Simulation summary

[N12-SX] AgBiTe2 (I-42d): theoretical energy gap = 1.3 eV; vs experimental value: AgBiTe2 (rocksalt (B1), Fm-3m): band gap 0.3 eV
[MACE-MPA-0 (machine-learned potential)] CoPdTi2 (Pm) (remark: doubtful): V/N = 15 Å^3/atom